one Br atom on free-standing monolayer 1H-MoS2 with two S vacancies, one in each face and as close as they can be by r2SCAN+rVV10 (remark: r2SCAN+rVV10 missed the one such barrier measured; bonds of the sheet break open; new bonds form within the sheet; the atom probably desorbs more easily than it passes) => barrier to pass through the sheet from where it lands 3.97 eV